amorphous form of InGaZnO$_4$, In atom (bonded to 5 O; to 6 O without the defect; 2.59 Å from the defect) at an O vacancy (charge 0; the missing O was bonded to 3 In and 1 Ga; nearest metals Ga at 1.4 Å, In at 1.9 Å, In at 2.2 Å, In at 2.6 Å and Ga at 3.4 Å); LAK on r²SCAN geometries (remark: such values missed their lab check, which had only other elements; a learned potential made the glass); ¹¹⁵In nuclear quadrupole coupling constant (C_Q): -144 MHz
a-In–Ga–Zn–O with cation ratio In:Ga:Zn = 2:1:1, In atom (bonded to 5 O at 2.02 to 2.40 Å), defect-free, quenched sample 7; LAK on r²SCAN geometries (remark: such values missed their lab check, which had only other elements; a learned potential made the glass); ¹¹⁵In nuclear quadrupole coupling constant (C_Q): -342 MHz
amorphous indium gallium oxide with an atomic In:Ga ratio of 3:1, In atom (bonded to 6 O at 2.04 to 2.54 Å), defect-free, quenched sample 3; LAK on r²SCAN geometries (remark: such values missed their lab check, which had only other elements; a learned potential made the glass); ¹¹⁵In nuclear quadrupole coupling constant (C_Q): -372 MHz
amorphous In-Ga-Zn oxide (In:Ga:Zn = 10:1:1), In atom (bonded to 6 O; 3.82 Å from the defect) at interstitial H (charge +1; as a hydroxyl; nearest metals Zn at 2.2 Å, In at 2.5 Å, In at 2.6 Å, In at 2.7 Å and In at 2.9 Å); HSE06 on r²SCAN geometries (remark: such values missed their lab check, which had only other elements; a learned potential made the glass); ¹¹⁵In nuclear quadrupole coupling constant (C_Q): -248 MHz
amorphous In-Ga-Zn oxide (In:Ga:Zn = 5:1:6), In atom (bonded to 7 O; 3.91 Å from the defect) at an O vacancy holding two H (charge +2; as one H on metal and a hydroxyl; the missing O was bonded to 1 In and 3 Zn; nearest metals Zn at 1.8 Å, In at 2.0 Å, Zn at 2.4 Å, Zn at 2.4 Å and In at 3.6 Å); LAK on r²SCAN geometries (remark: such values missed their lab check, which had only other elements; a learned potential made the glass; includes a lasting rearrangement of the glass); ¹¹⁵In nuclear quadrupole coupling constant (C_Q): 182 MHz